First-principles data

DD-PBE0 on HSE06 geometries run on 4H-silicon carbide, palladium dopant on a silicon site (PdSi), 4H crystal, hexagonal (h) silicon lattice site, Q = +1, electron spin 1/2, roughly C3v defect geometry finished: net spin on all the C atoms = 0.63 electrons, net spin on all the Pd atoms = 0.26 electrons, net spin on all the Si atoms = 0.11 electrons
HSE06 run on diamond (carbon), substitutional cadmium (CdC), charge state 0, S = 1, approximately C_3v symmetry finished: net spin on all the C atoms = 1.78 electrons, net spin on all the Cd atoms = 0.22 electrons